Simulation summary

Task: estimate the HSE06 + transition-state theory with a kT/h prefactor result for a threefold-coordinated Ge atom with one dangling bond and three Ge neighbours, near the interface between HfO₂ and Ge(001) (0.7 Å into the Ge from interface 2, the lower (001) face of Ge against HfO2, total charge +1, reaction: Ge-H → bare Ge + H in a nearby bond) (remark: one path at one site in one model; an end point may not be fully relaxed; a carrier stays in the bands, so the reacting atoms have another charge; not checked against measurements).
Answer: common logarithm of the forward rate coefficient in s⁻¹, with zero-point correction, at 125 °C -7.6 and common logarithm of the forward rate coefficient in s⁻¹, with zero-point correction, at 400 °C 1.0

Q: What does HSE06 + transition-state theory with a kT/h prefactor give for a dangling bond of N3≡Ga• type near the Al₀.₂₅Ga₀.₇₅N(0001)/Al₂O₃ interface (0.9 Å into the Al0.25Ga0.75N from interface 1, the Ga face, (0001), of Al0.25Ga0.75N against Al2O3, total charge 0, reaction: among the atoms of Ga-F + H2O, a step that breaks Ga-F, O-Al, Al-F and O-H and forms O-H, Al-O and Al-F) (remark: one path at one site in one model; a more direct path may be much lower; the reactants have a lower arrangement; not checked against measurements)?
A: The common logarithm of the forward rate coefficient in s⁻¹, with zero-point correction, at 125 °C is 2.8 and the common logarithm of the forward rate coefficient in s⁻¹, with zero-point correction, at 400 °C is 7.2.

Task: estimate the LC-ωPBE + transition-state theory with a kT/h prefactor result for As_2O≡Ga• near Al₂O₃ on cation-terminated In₀.₅Ga₀.₅As(001) (0.5 Å into the In0.5Ga0.5As from interface 1, the upper cation-terminated (001) face of In0.5Ga0.5As against Al2O3, total charge 0, reaction: among the atoms of Ga• + NH3, a step that breaks N-H and forms Ga-H and Al-O) (remark: one path at one site in one model; a more direct path may be much lower; an end point may not be fully relaxed; not checked against measurements).
Answer: common logarithm of the forward rate coefficient in s⁻¹, with zero-point correction, at 125 °C -7.0 and common logarithm of the forward rate coefficient in s⁻¹, with zero-point correction, at 400 °C 1.3

Task: estimate the r2SCAN+rVV10 + transition-state theory with a kT/h prefactor result for oxygen vacancy near the interface of silicon (001) with SiO₂ (5.9 Å into the amorphous SiO2 from interface 1, total charge 0, reaction: Si-Si + HCl → Si-Cl + H-Si) (remark: one path at one site in one model; may include a change elsewhere in the stack; not checked against measurements).
Answer: common logarithm of the forward rate coefficient in s⁻¹, with zero-point correction, at 125 °C -11.0, common logarithm of the forward rate coefficient in s⁻¹, with zero-point correction, at 400 °C -1.0, log10(k_rev/s⁻¹) with zero-point energy correction at 125 °C -5.1 and log10(k_rev/s⁻¹) with zero-point energy correction at 400 °C 2.5

Q: What does RPBE + transition-state theory with a kT/h prefactor give for a silicon dangling bond with three carbon back bonds near the interface between SiO₂ and the polar surfaces of 4H-SiC (0.8 Å into the 4H-SiC from interface 1, the Si face, (0001), of 4H-SiC against SiO2, total charge 0, reaction: Si-H + H′2 → Si-H′ + HH′) (remark: one path at one site in one model; an end point may not be fully relaxed; the reactants have a lower arrangement; the same calculation in HSE06 missed its lab check)?
A: The common logarithm of the forward rate coefficient in s⁻¹, with zero-point correction, at 125 °C is -18.5 and the common logarithm of the forward rate coefficient in s⁻¹, with zero-point correction, at 400 °C is -5.4.

Task: estimate the HSE06 + transition-state theory with a kT/h prefactor result for an O vacancy near the interface of HfO2 on GaAs(110) (0.0 Å into the GaAs from interface 1, the upper (110) face of GaAs against HfO2, total charge +1, reaction: H in the O vacancy → the vacancy + H on a nearby anion) (remark: one path at one site in one model; not checked against measurements).
Answer: common logarithm of the forward rate coefficient in s⁻¹, with zero-point correction, at 125 °C -5.8, common logarithm of the forward rate coefficient in s⁻¹, with zero-point correction, at 400 °C 2.1, log10(k_rev/s⁻¹) with zero-point energy correction at 125 °C 6.7 and log10(k_rev/s⁻¹) with zero-point energy correction at 400 °C 9.4

Task: estimate the HSE06 + transition-state theory with a kT/h prefactor result for a regular Si–O bond in the interfacial region of Si₄O₅N₂ on Si(001) (1.4 Å into the amorphous Si4O5N2 from interface 1, total charge 0, reaction: among the atoms of Si-O + HF, a step that breaks F-H and forms Si-F and O-H) (remark: one path at one site in one model; a more direct path may be much lower; not checked against measurements).
Answer: common logarithm of the forward rate coefficient in s⁻¹, with zero-point correction, at 125 °C -8.6, common logarithm of the forward rate coefficient in s⁻¹, with zero-point correction, at 400 °C 0.4, log10(k_rev/s⁻¹) with zero-point energy correction at 125 °C -1.0 and log10(k_rev/s⁻¹) with zero-point energy correction at 400 °C 4.9

Q: What does r2SCAN+rVV10 + transition-state theory with a kT/h prefactor give for trivalent Ge center back-bonded to two Ge atoms and one O atom near the Ge(001)/Al₂O₃ interface (0.9 Å into the Ge from interface 1, the upper (001) face of Ge against Al2O3, total charge 0, reaction: Ge• + HCl → Ge-Cl + H) (remark: one path at one site in one model; the released atom ends up bonded, not free; not checked against measurements)?
A: The common logarithm of the forward rate coefficient in s⁻¹, with zero-point correction, at 125 °C is 10.7 and the common logarithm of the forward rate coefficient in s⁻¹, with zero-point correction, at 400 °C is 11.8.